Computed values

Cd3Zn3SSe5 in #156
functional: DFT-r2SCAN
hole mass (harmonic mean over directions): 0.376 m_e

TaAlMg2O6 in #146
functional: DFT-PBEsol
hole mass (harmonic mean over directions): 1.717 m_e
shear modulus (Hill average): 108.2 GPa
Young's modulus (Hill average): 273.9 GPa
elastic constant C11: 353.0 GPa
elastic constant C12: 133.5 GPa

AlIn3YN5 in #160
functional: DFT-PBEsol
hole mass (harmonic mean over directions): 0.437 m_e
shear modulus (Hill average): 32.73 GPa
Young's modulus (Hill average): 90.95 GPa
elastic constant C11: 209.3 GPa
elastic constant C12: 102.5 GPa

Li5NI2 in #71
functional: LAK
remark: doubtful
hole mass (harmonic mean over directions): 3.923 m_e

TeAsI in #5
functional: MS1
hole mass (harmonic mean over directions): 0.622 m_e

ZnSc2GeO5 in #156
functional: r²SCAN+rVV10
hole mass (harmonic mean over directions): 2.130 m_e
median energy of the optical transitions: 6.706 eV

Sr2Ba2NaB3N6 in #69
functional: DFT-PBEsol
hole mass (harmonic mean over directions): 0.768 m_e
shear modulus (Hill average): 37.65 GPa
Young's modulus (Hill average): 96.54 GPa
Poisson's ratio (Hill average): 0.282
longitudinal speed of sound in a polycrystal: 5.320 km/s

SnZrSe2S2 in #81, under an applied pressure of 6 GPa
functional: DFT-r2SCAN
remark: doubtful
hole mass (harmonic mean over directions): 0.843 m_e

Si (silicon) in #12, +2.4% (010) biaxial strain
functional: rMS-RPBEl
hole mass (harmonic mean over directions): 0.288 m_e
measured: unstrained Si (phase not stated): hole mass = 0.56 m_e (4.2 K)

ScNa2AsSe2S2 in #10, constrained to the Na2ScSbSe2S2 lattice
functional: DFT-r2SCAN
hole mass (harmonic mean over directions): 0.409 m_e

KAlSe2 in I4/mcm, -1.2% biaxial strain in the (001) plane
functional: PBEsol+D3(BJ)
hole mass (harmonic mean over directions): 0.726 m_e
energy relative to the unstrained cell: 1.900 meV/atom
mean in-plane stress, positive in tension: -0.899 GPa

La2Te2HF in #187
functional: DFT-r2SCAN
remark: doubtful: two programs disagree under PBEsol
hole mass (harmonic mean over directions): 0.652 m_e

LiAs3O8 in #12, -3% (001) biaxial strain
functional: DFT-r2SCAN
remark: doubtful
hole mass (harmonic mean over directions): 2.252 m_e

C7H3ClN2O2 in #2, +2.25% (001) biaxial strain
functional: rVV10
remark: doubtful
hole mass (harmonic mean over directions): 3.852 m_e

BiSrK in #129
functional: LAK
remark: doubtful
hole mass (harmonic mean over directions): 1.381 m_e

Ni2TiHfSi2 in #160
functional: DFT-r2SCAN
hole mass (harmonic mean over directions): 0.814 m_e

ilmenite-type ZnSiO3 in R-3, +1% biaxial strain in the (10-10) plane
functional: DFT-r2SCAN
remark: doubtful
hole mass (harmonic mean over directions): 1.991 m_e

PbSrH2O2ClBr in #156
functional: DFT-r2SCAN
hole mass (harmonic mean over directions): 1.852 m_e

RhC6N6H3 in #162, constrained to the CoC6N6H3 lattice
functional: DFT-r2SCAN
remark: doubtful
hole mass (harmonic mean over directions): 2.493 m_e

Sc2O3 (scandium oxide) in #12, [001]–[010] shear strain: +2.4%
functional: DFT-PBEsol
hole mass (harmonic mean over directions): 2.515 m_e
energy relative to the unstrained cell: 1.424 meV/atom
shear stress: 1.593 GPa

IrNTe in #14
functional: mBEEF
hole mass (harmonic mean over directions): 0.674 m_e

Na2Ga2SeTe3 in Fmm2, +2.4% biaxial strain in the (010) plane
functional: DFT (LDA)
remark: doubtful: the gap is so narrow that the bands may be inverted
hole mass (harmonic mean over directions): 0.493 m_e

K3InH2F4 in C2/m
functional: DFT-PBEsol
remark: doubtful
hole mass (harmonic mean over directions): 2.685 m_e

AuS2Cl in C2221, +1% uniaxial strain along [100], other dimensions held
functional: DFT-r2SCAN
hole mass (harmonic mean over directions): 1.460 m_e

Na4ZnMgSi2Se8 in #38, under an applied pressure of 3 GPa
functional: DFT-HSE06
remark: doubtful
hole mass (harmonic mean over directions): 0.957 m_e

MnRaTeO6 in #149, under an applied pressure of 2 GPa
functional: SCAN
hole mass (harmonic mean over directions): 2.504 m_e
largest spin moment on one atom: 2.710 μB

Sn2CaBaO6 in #155
functional: DFT-r2SCAN
hole mass (harmonic mean over directions): 1.862 m_e

AlYSc2N4 in #99
functional: DFT-r2SCAN
hole mass (harmonic mean over directions): 0.433 m_e

AgC2N3 (silver dicyanamide) in #62, +2.4% (100) biaxial strain
functional: mTASK
remark: doubtful
hole mass (harmonic mean over directions): 3.012 m_e

Br3F in #36
functional: GLLB-SC
hole mass (harmonic mean over directions): 3.944 m_e

SrHOCl in P63mc, +0.75% biaxial strain in the (11-20) plane
functional: DFT-r2SCAN
remark: doubtful
hole mass (harmonic mean over directions): 4.157 m_e

AlLuH6 in #166, under an applied pressure of 2 GPa
functional: optPBE-vdW
remark: doubtful
hole mass (harmonic mean over directions): 0.465 m_e